Computed values

According to DFT-r2SCAN, a cadmium substitutional on gallium (Cd_Ga) in chalcopyrite GaLiTe2 (1 in 10) has a substitution energy of 0.94 eV.
According to DFT-PBEsol, O substituting for F in VF2 (P42/mnm) (under +0.5% of biaxial strain in the (001) plane, 1 in 16) has a substitution energy of -0.63 eV.
According to r²SCAN+D3(BJ), a phosphorus substitutional on sulfur (P_S) in S2W (P6_3/mmc, no. 194) (1 in 16) (remark: doubtful: it includes the strain energy of another functional's geometry) has a substitution energy of 1.95 eV.
At the rev-vdW-DF2 level, an antimony substitutional on molybdenum (Sb_Mo) (site 2 of 4) in ordered MoS0.25Te1.75 (P3m1, no. 156) (1 in 12) (remark: doubtful) shows a substitution energy of 2.66 eV.
At the DFT-PBEsol level, an aluminum substitutional on gallium (Al_Ga) in CuGa2InO4 (P-6m2, no. 187) (1 in 8) shows a substitution energy of -2.85 eV.
At the DFT-PBEsol level, a tantalum substitutional on vanadium (Ta_V) (site 2 of 2) in CrO8V3 (Cmmm, no. 65) (1 in 6) shows a substitution energy of -1.68 eV.
According to DFT (LDA), Cl substituting for O in rutile SnO2 (P42/mnm) (under -0.8% of biaxial strain in the (001) plane, 1 in 16) (remark: doubtful: it includes the strain energy of another functional's geometry) has a substitution energy of 4.13 eV.
According to DFT-PBEsol, a lanthanum substitutional on barium (La_Ba) in Ba3P (P-31m, no. 162) (1 in 18) has a substitution energy of 0.49 eV.
According to DFT-PBEsol, an indium substitutional on germanium (In_Ge) in GeN4Si2 (Cc, no. 9) (1 in 4) has a substitution energy of 2.70 eV.
At the LAK level, H substituting for O (site 3 of 6) in Al3GaO6 (Cm) (1 in 24) (remark: doubtful: it includes the strain energy of another functional's geometry) shows a substitution energy of 7.96 eV.
According to PET-OMat-S (machine-learned potential), a silver substitutional on cadmium (Ag_Cd) in ordered Mg0.25Cd0.25Zn0.5O (Amm2, no. 38) (1 in 4) has a substitution energy of 2.50 eV.
At the PET-OMAD-S (machine-learned potential) level, Al substituting for Cd (site 2 of 4) in Cd4SeTe3 (Pm) (1 in 16) shows a substitution energy of 0.14 eV.